BaLaPt4 [No. 216]
functional: DFT (r2SCAN)
lowest optical-branch frequency at the BZ center (negative for an imaginary mode): 68.16 cm-1

Ti3WCN2 [Imm2]
functional: PET-OMAD-S (machine-learned potential)
lowest optical-branch frequency at the BZ center (negative for an imaginary mode): 110.9 cm-1

MnCo2B4 [No. 71]
functional: PET-OMat-S (machine-learned potential)
lowest optical-branch frequency at the BZ center (negative for an imaginary mode): 151.5 cm-1

SrAuZn2Ga [No. 107]
functional: hybrid DFT (HSE06)
lowest optical-branch frequency at the BZ center (negative for an imaginary mode): 56.05 cm-1

Mn5Pd [No. 164]
functional: PET-OMat-S (machine-learned potential)
lowest optical-branch frequency at the BZ center (negative for an imaginary mode): 69.17 cm-1

AgCuZnSiTe4 [I-4]
functional: AM05
lowest optical-branch frequency at the BZ center (negative for an imaginary mode): 36.33 cm-1

Ag2HgSnSe3Te [No. 8]
functional: DFT (r2SCAN)
lowest optical-branch frequency at the BZ center (negative for an imaginary mode): 16.63 cm-1

FeCo2Pb [No. 225]
functional: HISS
lowest optical-branch frequency at the BZ center (negative for an imaginary mode): 106.1 cm-1

MoIrAu [No. 11]
functional: DFT (PBEsol)
lowest optical-branch frequency at the BZ center (negative for an imaginary mode): 80.45 cm-1

Hf4NbN4 [No. 87]
functional: PET-OMAD-S (machine-learned potential)
lowest optical-branch frequency at the BZ center (negative for an imaginary mode): 118.5 cm-1

KInCl3 [No. 148]
functional: DFT (LDA)
lowest optical-branch frequency at the BZ center (negative for an imaginary mode): 54.51 cm-1

Ca2Pd2Zn [No. 71]
functional: MACE-MPA-0 (machine-learned potential)
lowest optical-branch frequency at the BZ center (negative for an imaginary mode): 82.73 cm-1

Hf2Zr4RuSn2 [Amm2]
functional: DFT (PBEsol)
lowest optical-branch frequency at the BZ center (negative for an imaginary mode): 70.77 cm-1

AgCu2GaTe4 [No. 121]
functional: MACE-MPA-0 (machine-learned potential)
lowest optical-branch frequency at the BZ center (negative for an imaginary mode): 46.98 cm-1

Rb4WO5 [No. 79]
functional: SevenNet-l3i5 (machine-learned potential)
lowest optical-branch frequency at the BZ center (negative for an imaginary mode): -55.04 cm-1

In7AlSb8 [No. 38]
functional: PET-OMat-S (machine-learned potential)
lowest optical-branch frequency at the BZ center (negative for an imaginary mode): 24.93 cm-1

Sc4ZrAg [P4/mmm]
functional: MACE-MPA-0 (machine-learned potential)
lowest optical-branch frequency at the BZ center (negative for an imaginary mode): 64.54 cm-1

Ti2Mn2Ni2GaAl [No. 115]
functional: DFT (LDA)
lowest optical-branch frequency at the BZ center (negative for an imaginary mode): 160.6 cm-1

CuPt4Ag3 [No. 156]
functional: MACE-MPA-0 (machine-learned potential)
lowest optical-branch frequency at the BZ center (negative for an imaginary mode): 20.30 cm-1

Y2Sc2Ge2N [No. 139]
functional: PET-OMAD-S (machine-learned potential)
lowest optical-branch frequency at the BZ center (negative for an imaginary mode): 103.3 cm-1

Hf4SnS5Se5 [P3m1]
functional: SevenNet-0+D3(BJ) (machine-learned potential)
lowest optical-branch frequency at the BZ center (negative for an imaginary mode): 13.37 cm-1

Ta4AuC2P [No. 187]
functional: PET-MAD-S 1.6 (machine-learned potential)
lowest optical-branch frequency at the BZ center (negative for an imaginary mode): 66.60 cm-1

Ir7Cd [Fm-3m]
functional: SevenNet-0 (machine-learned potential)
lowest optical-branch frequency at the BZ center (negative for an imaginary mode): 47.27 cm-1

Hf3CrAl2C2 [No. 156]
functional: SevenNet-0 (machine-learned potential)
lowest optical-branch frequency at the BZ center (negative for an imaginary mode): 47.15 cm-1